Computed values

When HgZn2Te3 [Imm2] is calculated with PET-OMAD-S (machine-learned potential), the bulk modulus is 46 GPa.
We ran rev-vdW-DF2 on ZrTe2 [P6_3mc] and found that its bulk modulus is 27 GPa.
We ran PBEsol on MgNiGa [I4mm] (on the lattice of MgPdGa) and found that its bulk modulus is 54 GPa.
When V2AuAl [I4/mmm] (on the lattice of Ta2AuAl) is calculated with PBEsol, the bulk modulus is 83 GPa.
We ran LDA on LaO2 [Fm-3m] (remark: doubtful: the cell is unstable against strain in DFT) and found that its bulk modulus is 136 GPa.
When SrRhPdO6 [P312] is calculated with PET-OMat-S (machine-learned potential), the bulk modulus is 91 GPa.
We ran rVV10 on C18H14O2Se2 [P-1] and found that its bulk modulus is 15 GPa.
When In2GaPBi2 [I-4m2] is calculated with PBEsol, the bulk modulus is 45 GPa.